## fcc Cu [110]-tilt asymmetric GB ($\bar{1}$ 1 0)/(0 0 $\bar{1}$) (90.0°)
r2SCAN results
radius of the largest interstitial hole, to the nearest nucleus: 2.08 Å

## Σ = 3 asymmetrical [1$\bar{1}$0] tilt boundary (774)/(558) in b.c.c. tantalum
r2SCAN results
remark: may depend on the cell's size
radius of the largest interstitial hole, to the nearest nucleus: 2.08 Å

## the (302)[010] symmetric tilt grain boundary in rutile TiO2
r2SCAN results
remark: may depend on the cell's size; a lower structure may exist; the boundary is a wide layer
radius of the largest interstitial hole, to the nearest nucleus: 2.30 Å

## CSL Σ3 asymmetric tilt grain boundary (771)/(113), common axis [1$\bar{1}$0], in fcc aluminum
r2SCAN results
radius of the largest interstitial hole, to the nearest nucleus: 2.12 Å

## (31$\bar{4}$1) twin interface in TaN (WC type)
r2SCAN results
radius of the largest interstitial hole, to the nearest nucleus: 2.15 Å

## CSL Σ3 asymmetric tilt grain boundary (110)/(114), common axis [1$\bar{1}$0], in fcc gold
r2SCAN results
radius of the largest interstitial hole, to the nearest nucleus: 2.20 Å

## the Σ5 (001) twist grain boundary in bcc W
r2SCAN results
radius of the largest interstitial hole, to the nearest nucleus: 2.18 Å

## the asymmetric 55.9° tilt grain boundary about [110], (-1 1 11)/(-7 7 5) in CsCl-type NiAl
r2SCAN results
radius of the largest interstitial hole, to the nearest nucleus: 2.00 Å

## (11$\bar{2}$6)[1$\bar{1}$00] symmetric tilt grain boundary in hcp Os
r2SCAN results
radius of the largest interstitial hole, to the nearest nucleus: 2.08 Å

## beta-Sn twin boundary with twin plane (323)
r2SCAN results
remark: r2SCAN puts another bulk phase lower; a lower structure may exist; may depend on the cell's size; the boundary is a wide layer
radius of the largest interstitial hole, to the nearest nucleus: 2.85 Å

## the Σ29 (423)[11-2] symmetric tilt grain boundary in CsCl-type RuAl
r2SCAN results
radius of the largest interstitial hole, to the nearest nucleus: 2.06 Å

## (21$\bar{3}$2) twin boundary of hexagonal close-packed Re
r2SCAN results
radius of the largest interstitial hole, to the nearest nucleus: 2.02 Å

## Σ29 (730)[001] symmetric tilt grain boundary in bcc Nb
r2SCAN results
remark: may depend on the cell's size
radius of the largest interstitial hole, to the nearest nucleus: 2.18 Å

## (30-31)[1-210] symmetric tilt grain boundary in AlB2-type TiB2
r2SCAN results
radius of the largest interstitial hole, to the nearest nucleus: 1.74 Å

## Σ9 (111)/(-1-15)[1-10] asymmetric tilt grain boundary in L12 Al3Sc
r2SCAN results
radius of the largest interstitial hole, to the nearest nucleus: 2.18 Å

## the Σ7 (111) twist grain boundary in diamond-cubic C
r2SCAN results
radius of the largest interstitial hole, to the nearest nucleus: 1.69 Å

## (41$\bar{5}$2) twin boundary of hexagonal close-packed Ru
r2SCAN results
radius of the largest interstitial hole, to the nearest nucleus: 2.28 Å

## (21$\bar{3}$3) twin boundary of hexagonal close-packed Zr
r2SCAN results
remark: r2SCAN puts another bulk phase lower; may depend on the cell's size
radius of the largest interstitial hole, to the nearest nucleus: 2.40 Å

## Σ3 (552)/(112)[1$\bar{1}$0] asymmetric tilt grain boundary in CsCl-type IrAl
r2SCAN results
radius of the largest interstitial hole, to the nearest nucleus: 2.15 Å

## (1 1 10)[1$\bar{1}$0] symmetrical tilt grain boundary in C11b WSi$_2$
r2SCAN results
radius of the largest interstitial hole, to the nearest nucleus: 2.09 Å

## Σ53 (720)[001] symmetric tilt grain boundary in fcc Rh
r2SCAN results
radius of the largest interstitial hole, to the nearest nucleus: 2.17 Å

## (111) TB in monoclinic ZrO$_2$
r2SCAN results
radius of the largest interstitial hole, to the nearest nucleus: 2.20 Å

## WC-type WC (31$\bar{4}$1) twin boundary
r2SCAN results
radius of the largest interstitial hole, to the nearest nucleus: 2.02 Å

## symmetric Σ17 (530) [001] tilt boundary in body-centered cubic iron
r2SCAN results
remark: r2SCAN probably overstates its magnetism
radius of the largest interstitial hole, to the nearest nucleus: 2.04 Å